HSE06 on r2SCAN geometries predicts that an O atom (bonded to 3 Ga; 3.03 Å from the defect) at an O vacancy holding one H (charge +1; as H on metal; the missing O was bonded to 1 In and 2 Ga; nearest metals Ga at 1.9 Å, Ga at 2.1 Å, In at 2.2 Å, Ga at 3.6 Å and Ga at 3.6 Å) in amorphous In-Ga oxide (In:Ga = 1:5) (remark: such values missed their lab check; a learned potential made the glass; the sign means little, as η is near 1) has a ¹⁷O QCC (C_Q) of -4.67 MHz.
LAK on r2SCAN geometries gives an O atom (bonded to 2 In, 1 Ga and 1 Zn; 2.78 Å from the defect) at an O vacancy (charge +2; the missing O was bonded to 2 In and 1 Zn; nearest metals In at 2.3 Å, In at 2.5 Å, Zn at 2.8 Å, Ga at 2.9 Å and Ga at 3.0 Å) in amorphous phase of In-Ga-Zn-O with 2:1:3 cation stoichiometry (remark: such values missed their lab check; a learned potential made the glass) a ¹⁷O QCC (C_Q) of 4.26 MHz.